the reaction Al(Me-amd)(C2H5)2* → Al(C2H5)2* + Me-amd* on Al/Rh-terminated RhAl(110), Me-amd: N,N'-dimethylacetamidinate | optB88-vdW//rev-vdW-DF2 (remark: this method puts whole depositions too far uphill) | reaction energy with each species adsorbed separately: 0.20 eV
a-TiO₂ slab with 4.1 surface OH per nm², reaction HfCp(NMe2)3 → Hf(C5H5)(NMe2)2* + NMe2* (HfCp(NMe2)3 = (cyclopentadienyl)tris(dimethylamido)hafnium), surface cell area 1.46 nm² | rev-vdW-DF2//r2SCAN+rVV10 (remark: not checked against measurements; one patch of a glass that a learned potential made) | adsorbed-product state energy with respect to the isolated reactants: -1.71 eV
non-crystalline Si₃N₄ with 4.3 surface NH₂ and 4.3 surface NH per square nanometer, reaction N-H* + HfCp2Cl2 → N-Hf(C5H5)Cl2* + CpH (HfCp2Cl2 = dichlorobis(cyclopentadienyl)hafnium), surface cell area 1.16 nm² | r2SCAN+rVV10 (remark: not checked against measurements; its edge-sharing tetrahedra may be unusually reactive; one patch of a glass that a learned potential made; the slab has a lower form) | adsorbed-product state energy with respect to the isolated reactants: 0.29 eV | ΔE_r for non-interacting reactants going to non-interacting products: 0.75 eV | annealed-surface reaction energy, separated reactants to separated products: 0.08 eV | energy of desorption of the volatile product: 0.46 eV
decomposition of adsorbed COH to adsorbed OH and adsorbed atomic carbon on the Rh(111) surface | rev-vdW-DF2 (remark: not checked against measurements) | reaction energy with each species adsorbed separately: 0.53 eV
Ti(NH₂)Cl₃* dissociation to Ti(NH₂)Cl₂* + Cl* on the TiN(100) surface exposing both N and Ti | optB88-vdW//rev-vdW-DF2 (remark: this method puts whole depositions too far uphill) | reaction energy with each species adsorbed separately: 1.03 eV
the reaction HBr* → Br* + H* on Si-terminated C54-TiSi2(111) | r2SCAN+rVV10//rev-vdW-DF2 (remark: not checked against measurements) | reaction energy with each species adsorbed separately: -1.27 eV
reaction Co(CH3C(O)CHC(CH2)O)(acac)2* → Co(acac)2* + CH3C(O)CHC(CH2)O* on Al/Co-terminated CoAl(110), acac: acetylacetonate | optB88-vdW//rev-vdW-DF2 (remark: this method puts whole depositions too far uphill; close to its periodic image, so may depend on the cell's size) | reaction energy with each species adsorbed separately: -0.51 eV
amorphous HfO2 with 6.7 OH per nm², carrying the product of MoF6 → MoF5* + F* (with one of the surface's O pulled off it and onto the Mo in the product's settled form), reaction MoOF5* + H2 → MoHOF4* + HF, 1.19 nm² cell | optB88-vdW//r2SCAN+rVV10 (remark: not checked against measurements; one patch of a glass that a learned potential made; the precursor's own reaction is doubtful) | adsorbed-product state energy with respect to the isolated reactants: 0.92 eV | ΔE_r for non-interacting reactants going to non-interacting products: 1.55 eV | annealed-surface reaction energy, separated reactants to separated products: 1.39 eV | energy of desorption of the volatile product: 0.63 eV
c-[C(C(CH)(CH₃))CHCHC(CH₃)(O)CHCH]* + O* → c-[C(C(CH)(CH₃))CCHC(CH₃)(O)CHCH]* + OH* on Ru(101̄1) | optB88-vdW//rev-vdW-DF2 (remark: not checked against measurements) | reaction energy with each species adsorbed separately: 0.10 eV
CH₃CH₂OH* → CH₃CH₂O* + H* on Mo(110) | r2SCAN+rVV10//rev-vdW-DF2 (remark: not checked against measurements) | reaction energy with each species adsorbed separately: -1.72 eV
CH₃CH₂CH₂C* → CH₃CH₂CHC* + H* on the Al-terminated θ-CuAl₂(001) surface | rev-vdW-DF2 (remark: not checked against measurements) | reaction energy with each species adsorbed separately: 0.63 eV
the reaction cyclo[CH2CH2CH2CH2CH2CH2]* → cyclo[CH2CH2CH2CH2CH2CH]* + H* on Mo/N-terminated β-Mo2N(001) | optB88-vdW//rev-vdW-DF2 (remark: not checked against measurements) | reaction energy with each species adsorbed separately: -0.04 eV
cleavage of fluorine from surface-bound SiF₃I, with SiF₂I and F both staying adsorbed, on Mo₃Si(110) terminated by silicon | rev-vdW-DF2 (remark: not checked against measurements) | reaction energy with each species adsorbed separately: -0.96 eV
B-doped silica glass with B/Si = 4/15 (simulated as Si₃₀B₈O₇₂), reaction B-O + NH3 → B-NH2 + H-O of one molecule with one B-O bond, at a single typical bond 1.36 Å long, where the attacked boron has 3 B–O bonds and the leaving oxygen has 1 O–B and 1 O–Si bonds 143° apart | r2SCAN on r2SCAN+rVV10 geometries (remark: the same calculation in r2SCAN+rVV10 missed its lab check on reaction energies; the glass is a bond-switching model) | E(product) − E(empty glass) − E(free molecule): 0.43 eV
conversion of Rh(CH₂CHCH₂)₂* + H* to Rh(CH₂CHCH₂)* + CH₃CHCH₂* on the Si-terminated (011) slab of RhSi in the MnP structure (unit cell with b < a < c) | rev-vdW-DF2 (remark: this method puts whole depositions too far uphill) | reaction energy with each species adsorbed separately: -0.46 eV
bare W(110), reaction Hf(NO3)4 → HfN3O10* + O* + NO* (in which further bonds part too), 1.13 nm² cell | rev-vdW-DF2//r2SCAN+rVV10 (remark: not checked against measurements; other bonds change too) | adsorbed-product state energy with respect to the isolated reactants: -10.42 eV
loss of one O atom from adsorbed WO₂F₂ to the surface, forming WOF₂* and O*, on Si-terminated WSi₂(112) in the tetragonal phase | optB88-vdW//rev-vdW-DF2 (remark: this method puts whole depositions too far uphill; the surface itself rearranges) | reaction energy with each species adsorbed separately: 0.87 eV
reaction chd* → cyclo[CH2CHCHCHCHCH]* + H* on Si-terminated TiSi(210) (axes b < c < a), chd: 1,3-cyclohexadiene | rev-vdW-DF2 (remark: not checked against measurements) | reaction energy with each species adsorbed separately: 0.32 eV
SiCl₃I* dissociation to SiCl₂I* + Cl* on the NiSi(111) surface exposing both Ni and Si | rev-vdW-DF2 (remark: not checked against measurements) | reaction energy with each species adsorbed separately: -1.64 eV
methylated amorphous SiO₂ with 2.8 Si-CH₃/nm² and 1.4 OH/nm² (model of SiOCH), reaction O-H* + Mo(NMe2)4 → O-Mo(NMe2)3* + HNMe2 (Mo(NMe2)4 = tetrakis(dimethylamido)molybdenum), surface cell area 1.45 nm² | r2SCAN+rVV10 (remark: not checked against measurements; its electronic state is in doubt; one patch of a glass that a learned potential made; the slab may have a lower form) | adsorbed-product state energy with respect to the isolated reactants: -1.35 eV | energy of desorption of the volatile product: 0.63 eV
SiH₄* → SiH₃* + H* on F-precovered, Si-terminated tetragonal MoSi₂(112) (14.5 F/nm²), supercell area of 1.24 nm² | rev-vdW-DF2 (remark: not checked against measurements; the surface itself rearranges; the layer rearranges into a higher form than its reference, and a lower one may exist; an adsorbed state may be short-lived; the layer has a lower arrangement that the search missed; may include a further rebuilding of the surface) | reaction energy with each species adsorbed separately: 0.17 eV
amorphous Sc2O3, reaction Sc-O + H2O → Sc-OH + H-O of one molecule with one Sc-O bond, mean over 3 typical bonds | r2SCAN+rVV10 (remark: this method missed its lab check on reaction energies; a learned potential made the glass; the search is unsure in glasses with a metal; many such bonds gave no path; at some sites the attacked bond doesn't fully break) | E(product) − E(empty glass) − E(free molecule): 1.08 eV
unpassivated, adsorbate-free Si(001) surface, 2×1, reaction SiH2Cl2(g) → SiHCl2* + H* (dissociative adsorption) at neighbouring atoms of two dimers in one row (bare Ge and bare Ge), 2.36 nm² supercell | rev-vdW-DF2//r2SCAN+rVV10 (remark: not checked against measurements; a state with two lone dangling bonds may have a lower, spin-polarized form) | energy of the product relative to the separated reactants: -1.20 eV
a-Al₂O₃ slab with 7.2 surface OH per nm², reaction [C5H7O2]* + HfCl4 → Cl* + [C5H7O2]HfCl3* at a full inhibitor layer of acetylacetone (enol) (bound by Hacac + OH* → C5H7O2* + H2O; 3.6 per nm²), surface cell area 1.11 nm² | HSE06-D3(BJ)//r2SCAN+rVV10 (remark: not checked against measurements; a product has no bond to the surface, and might desorb; one patch of a glass that a learned potential made; the slab has a lower form) | adsorbed-product state energy with respect to the isolated reactants: -2.10 eV
Si(001)-(2×1):Cl at an in-plane strain of −1.5%, reaction Sn (second layer) + Si (top layer) → Sn (top layer) + Si (second layer) (direct exchange between the top two layers; the two bonded atoms swap places directly, with no adatom or vacancy to help), 2.29 nm² supercell | HSE06-D3(BJ)//r2SCAN+rVV10 (remark: not checked against measurements) | reaction energy (ΔE_rxn): -0.02 eV
reaction Ti(Cp)* → Ti* + (Cp)* on Al-terminated Al3Ti(110) | optB88-vdW//rev-vdW-DF2 (remark: this method puts whole depositions too far uphill) | reaction energy with each species adsorbed separately: 1.97 eV
reaction CH2* → CH* + H* on Si-terminated ZrSi2(021) (axes c < a < b) | RPBE//rev-vdW-DF2 (remark: not checked against measurements) | reaction energy with each species adsorbed separately: -0.29 eV
CH₃CHCHCH₂* → CH₂CHCHCH₂* + H* on Ir(211) | r2SCAN+rVV10//rev-vdW-DF2 (remark: not checked against measurements) | reaction energy with each species adsorbed separately: -0.71 eV
Sc(C₂H₅)Br₂* dissociation to Sc(C₂H₄)Br₂* + H* on the Al₃Sc(111) surface exposing both Al and Sc | RPBE//rev-vdW-DF2 (remark: this method puts whole depositions too far uphill) | reaction energy with each species adsorbed separately: 0.27 eV
SiH* ⟶ H* + Si* dissociation on the Si-terminated (101̄2) facet of TaSi₂ | optB88-vdW//rev-vdW-DF2 (remark: not checked against measurements) | reaction energy with each species adsorbed separately: -0.04 eV
H/Si(110) (1 H on each first-layer Si), reaction Si-H* + SiHCl3 → Si-SiCl3* + H2, surface cell area 1.25 nm² | r2SCAN+rVV10 (remark: not checked against measurements) | adsorbed-product state energy with respect to the isolated reactants: -0.06 eV | ΔE_r for non-interacting reactants going to non-interacting products: -0.01 eV | energy of desorption of the volatile product: 0.04 eV
phosphosilicate glass with one P to eight Si (modelled as Si32P4O74), reaction Si-O + HBr → Si-Br + H-O of one molecule with one Si-O bond, at one 1.62 Å bond picked as typical, with the attacked Si bonded to 4 O, and the leaving O to 2 Si at an angle of 148° to the bond | rev-vdW-DF2 on r2SCAN+rVV10 geometries (remark: the same calculation in r2SCAN+rVV10 missed its lab check on reaction energies; the glass is a bond-switching model) | E(product) − E(empty glass) − E(free molecule): 1.19 eV